First-principles data

HSE06-D3(BJ)//r²SCAN+rVV10 predicts that the ligand transfer F* + CF3COOH → CF3COO* + HF, which hands CF3COO to a top La atom (originally bonded to 9 F) on LaF3(0001) (1.33 nm² cell) (remark: r2SCAN+rVV10 missed its lab check on barriers; a lower path may exist; the barrier may be largely the molecule's release from another site; the saddle covers only part of the step; the saddle may be that of another motion) has a barrier height measured from the adsorbed state of 0.49 eV, a transition-state energy relative to the separated reactants of -0.52 eV, an activation energy of the reverse reaction, measured from the adsorbed products of 0.36 eV and an overall activation barrier including product desorption (maximum energy increase from any state to a subsequent one) of 0.75 eV.
PBEsol predicts that the band of the Hf-O stretch of O bonded to C and Hf (mixed with the Hf-C stretch of CH3 bonded to Hf; one mode per cell) at the reacting site after the step O-H* + Hf(MeCp)2Me(OMe) → O-Hf(MeCp)Me(OMe)* + MeCpH on α-cristobalite SiO2(101) with 4.9 single silanols per nm² (1.6 nm² cell) (remark: such values missed their lab check in r2SCAN+rVV10; the product may have lower forms) has a harmonic wavenumber of 460 cm^-1.
r²SCAN+rVV10 on rev-vdW-DF2 geometries gives an ordered monolayer of the alkene C20H40 (C-H* + R-CH=CH2 → C-CH2CH2R*, R = octadecyl) on H-saturated diamond(111) with a single H bonded to each surface C atom (3.65 × 10¹⁴ molecules/cm², 1 per cell) (remark: not checked against measurements) a reaction energy per molecule relative to the uncoated surface and gas-phase molecules (negative = favorable) of -1.75 eV.
LC-ωPBE-D3(BJ)/SMD//B3LYP-D4 gives the aqueous cleavage of the Si-N bond of SiF3-N(CH3)SiH3 (a cluster model of SiCN) by HF (3 further explicit waters, etchant at 1 mol/L, associative path) (remark: this method missed its lab check) a ΔG(TS4) vs. separated reactants (Si-N breaks, H transfer, 25 °C) of -3.8 kJ mol⁻¹ and a Gibbs energy ΔG of the post-reactive complex relative to the reactants at infinite separation (25 °C) of -76.6 kJ mol⁻¹.